First-principles data

formula  symmetry  case  functional  remark  result  experiment
LaRhNH  No. 47  -  r2SCAN meta-GGA  -  net spin moment 0.00 μ_B/atom  -
GdIrGe  No. 62  -  r2SCAN meta-GGA  -  highest magnetic moment on any atom 7.07 μB; net magnetization 0.00 T; abs(P(E_F)) 0.0 %; min(E_non-FM) − E_FM -4 meV per magnetic atom  -
copper aluminum disulfide  No. 33  -  r2SCAN meta-GGA  -  bulk modulus K 87 GPa  CuAlS2 (chalcopyrite, I-42d): bulk modulus 94 GPa
Na4HgP2  R-3m  -  HSE06 hybrid DFT  -  calculated minimum direct band gap 1.82 eV  -
Nb2Au  No. 139  -  r2SCAN meta-GGA  -  net spin moment 0.00 μ_B/atom  -
CaFe2O4-type NaV2O4  -  -  r2SCAN+U  -  theoretical density 4.42 g/cc; decomposition energy (negative if stable) -4 meV atom⁻¹  -
ThCo4Sn  F-43m  -  r2SCAN meta-GGA  -  theoretical density 10.24 g/cc; cohesive energy 4.69 eV per atom; DOS at the Fermi level 1.63 per eV per atom  -
MgZrN2  P4/mmm  -  r2SCAN meta-GGA  -  theoretical density 5.27 g/cc; cohesive energy 5.78 eV per atom; DOS at the Fermi level 0.13 per eV per atom  -
MgBeSi2C3  No. 194  -  GGA-PBE  -  heat of formation -0.04 eV per atom  -
BaAgSb2  P4/nmm  -  r2SCAN meta-GGA  -  theoretical density 6.51 g/cc; decomposition energy (negative if stable) 88 meV atom⁻¹; cohesive energy 3.12 eV per atom; DOS at the Fermi level 0.77 per eV per atom  -
Ra2BaWO6  No. 225  -  HSE06 hybrid DFT  -  heat of formation -2.60 eV per atom  -
LuBi2U3Te3  No. 193  -  r2SCAN+rVV10  -  highest magnetic moment on any atom 2.88 μB; net magnetization 0.44 T; abs(P(E_F)) 74 %; min(E_non-FM) − E_FM 5 meV per magnetic atom  -
TbGa  Cmcm  -  GGA-PBE  4f moments left out  net spin moment 0.00 μ_B/atom  saturation moment per atom 4.5 μB (CrB type)
KMoSe2  No. 65  spin-unpolarized  r2SCAN meta-GGA  -  theoretical density 4.49 g/cc; cohesive energy 3.71 eV per atom; DOS at the Fermi level 0.085 per eV per atom  -
KCu2Te2  No. 139  -  r2SCAN meta-GGA  -  volume 25.8 A^3/atom  -
Ge5Sb2Te5  No. 156  -  optB86b-vdW  -  net spin moment 0.00 μ_B/atom  -
Mg3Cr2O6  No. 12  -  r2SCAN+U  -  highest magnetic moment on any atom 2.44 μB; net magnetization 0.00 T; min(E_non-FM) − E_FM -19 meV per magnetic atom  -
Gd2YH4  No. 166  -  r2SCAN meta-GGA  -  theoretical density 6.17 g/cc; decomposition energy (negative if stable) 33 meV atom⁻¹; cohesive energy 3.70 eV per atom; DOS at the Fermi level 0.30 per eV per atom  -
La4O4(O2)F2  No. 25  -  r2SCAN meta-GGA  -  net spin moment 0.00 μ_B/atom  -
HfCuSn  P63/mmc  -  r2SCAN meta-GGA  -  heat of formation -0.29 eV per atom  -
Os2Rh2Ir  No. 166  -  r2SCAN meta-GGA  -  theoretical density 18.51 g/cc; decomposition energy (negative if stable) 65 meV atom⁻¹; cohesive energy 6.80 eV per atom; DOS at the Fermi level 0.88 per eV per atom  -
Na4RhO4  I4/m  -  r2SCAN meta-GGA  -  heat of formation -1.37 eV per atom  -
Li2NiAlO4  No. 74  -  r2SCAN meta-GGA  -  volume 8.0 A^3/atom  -
LaTiSbO  No. 129  -  r2SCAN+rVV10  -  highest magnetic moment on any atom 1.24 μB; net magnetization 0.00 T; abs(P(E_F)) 0.0 %; min(E_non-FM) − E_FM -1 meV per magnetic atom  -